| formula | system | theory | average DOS within approximately ±0.2 eV of the Fermi level [states/eV per atom] | average vF [10⁵ m/s] |
|---|---|---|---|---|
| CrB-type ScSi | +1% biaxial strain in the (100) plane | HSE12s | 0.409 | 5.769 |